Calculated properties

Within r2SCAN, the V(C) (q = 0) defect (next to 3 Al and 3 Zr) in Al₄Zr₂C₅ in R-3m (44-atom cell) is found to have a density of states within about 0.4 eV of the Fermi level of 0.143 states/eV per atom.

Within r2SCAN, the (010) surface of CoCuAl₂ in Cmmm (9.8 Å film) is found to have a density of states within about 0.2 eV of the Fermi level of 0.720 states/eV per atom.